Crystal & Space group & System & Method & Remark & Result \\
\hline
Ba$_2$LaTaO$_6$ & R-3, No. 148 & neutral interstitial O, 30-atom host supercell & DFT (r2SCAN) & - & largest shift of a host atom 0.774 Å \\
Rh$_2$Pt$_5$ & C2/m, No. 12 & (001) surface plane, 18.2-Å-thick slab & DFT-PBEsol & - & work function 5.36 eV \\
BaMg$_2$AgZn & I4mm, No. 107 & (100) surface plane, 9.1-Å-thick slab & MS0 & - & density of states within about 0.2 eV of the Fermi level 0.594 states/eV per atom \\
Sc$_4$InBiN$_2$ & P-6m2, No. 187 & - & DFT (r2SCAN) & - & density of states within about 0.2 eV of the Fermi level 0.484 states/eV per atom \\
Pt$_4$Sn & Imma, No. 74 & (001) surface plane, 22.0-Å-thick slab & DFT-PBEsol & - & density of states within about 0.2 eV of the Fermi level 0.789 states/eV per atom \\
Y$_2$Ir$_4$GaGe$_3$ & P-4m2, No. 115 & - & optPBE-vdW & - & density of states within about 0.4 eV of the Fermi level 0.520 states/eV per atom \\
SrTaIr2Al & I-4m2 & (100) surface, 6.3 Å film & DFT (r2SCAN) & - & theoretical band gap 0.00 eV \\
CaAl$_2$O$_4$ & P2$_1$/m, No. 11 & Ca-site Ce, substituted fraction x = 1/4 & DFT-PBEsol & - & net spin moment of the cell 2 μB; largest spin moment on one atom 1.107 μB \\
Mg$_2$ZnS$_2$Se & Cmc2$_1$, No. 36 & - & DFT (r2SCAN) & - & hole mass (harmonic mean over directions) 0.664 m_e \\
SrMgAgSn$_2$ & I-4m2, No. 119 & (100) surface plane, 13.8-Å-thick slab & DFT (r2SCAN) & - & density of states within about 0.2 eV of the Fermi level 0.243 states/eV per atom \\
Ca4LaB3O10 & Cm & - & hybrid DFT (HSE06) & - & theoretical widest gap near the Fermi level 6.011 eV; theoretical gap between filled and empty levels 6.011 eV \\
CaHfBr6 & Pmma & - & r2SCAN+D3(BJ) & - & density 5.329 g/cm³; mean distance to the nearest neighbour 2.807 Å; lattice constant a 8.954 Å; lattice constant b 3.785 Å; lattice constant c 12.84 Å; mean distance from Hf to its 8 nearest neighbours 2.802 Å \\
MgPb$_3$S$_2$Se$_2$ & R-3m, No. 166 & - & hybrid DFT (HSE06) & - & energy of formation -0.77 eV per atom \\
SC16 GaAs & Pa-3 & Ca substituting for Ga, 1 in 16 & r2SCAN-L & - & theoretical gap between filled and empty levels 0.000 eV \\
TaNbWMo & P4mm, No. 99 & (110) surface plane, 9.0-Å-thick slab & hybrid DFT (HSE06) & - & work function 4.76 eV \\
ZnBr$_2$ & - & neutral Zn vacancy in a sheet, 36-atom host supercell & r2SCAN+D3(BJ)-ATM & - & ionization potential 6.74 eV \\
CrRu$_3$ & P-6m2, No. 187 & Cr-site W, substituted fraction x = 1/9 & DFT (r2SCAN) & - & substitution energy -0.32 eV \\
Li$_2$MnSnSe$_4$ & I-4, No. 82 & neutral Se vacancy, 32-atom host supercell & r2SCAN+rVV10 & - & net spin moment of the cell 0.000 μB; largest spin moment on one atom 4.434 μB \\
CdSnSeTe & R3m & sheet, 3 layers & rev-vdW-DF2 & - & density of states within about 0.2 eV of the Fermi level 0.145 states/eV per atom \\
Zr$_2$VFe$_3$ & R-3m, No. 166 & Fe-site Pt, substituted fraction x = 1/12 & TM & doubtful & density of states within about 0.4 eV of the Fermi level 0.923 states/eV per atom; spin polarisation near the Fermi level -14.82 %; net spin moment of the cell 6.301 μB; largest spin moment on one atom 1.001 μB \\
Ba$_2$CaF$_6$ & Immm, No. 71 & (010) surface plane, 8.9-Å-thick slab & DFT (r2SCAN) & - & electron affinity 3.17 eV \\
BaV$_2$P$_4$O$_{14}$ & P-1, No. 2 & vanadium-site Sn, substituted fraction x = 1/4 & BEEF-vdW & doubtful: it includes the strain energy of another functional's geometry & substitution energy 2.70 eV \\
Bi$_3$SbTe$_6$ & P2$_1$/m, No. 11 & - & HISS & - & mean electron mass 0.18 electron masses \\
Rh6Al2B & Fm-3m & (111) surface, 9.0 Å film & DFT (r2SCAN) & - & surface energy 1.98 J/m² \\